DFT results

vdW-DF-C09 gives hexagonal BN [P-6m2, No. 187] a C33 of 53.43 GPa and a C44 of 10.32 GPa.